Li14Al2Si3 (R-3m) | DFT-PBE | density 1.35 g/cm³ | energy above competing phases 15 meV/atom | cohesive energy 2.48 eV/atom | states at Fermi level 0.16 per eV per atom
S4SnSr2 (No. 40) | DFT-PBE | density 3.60 g/cm³ | energy above competing phases 28 meV/atom | cohesive energy 4.07 eV/atom [experimental value: S4SnSr2 (orthorhombic): density = 3.76 g/cm³ (calculated from X-ray cell)]